DFT results

With PBEsol, we obtain for ordered RaSr0.5Ca0.5Br4 (C2/m, no. 12) ([010] axis strained by +3%, remaining dimensions unchanged) (remark: without LO-TO splitting) a highest-frequency Γ mode without LO–TO splitting of 151 1/cm.

Calculations on Zr4PdHg (P4/mmm, no. 123) with HSE06 (remark: without LO-TO splitting) yield a highest-frequency Γ mode without LO–TO splitting of 222 1/cm.

Calculations on Mg4Te3O (P-43m, no. 215) with rVV10 (remark: doubtful: the gap is so narrow that the bands may be crossed or inverted) yield a theoretical direct gap E_g,dir of 0.321 eV.

Calculations on α-TiPt (-2% equibiaxial strain in (001)) with r2SCAN yield a theoretical bandgap energy of 0.0 eV.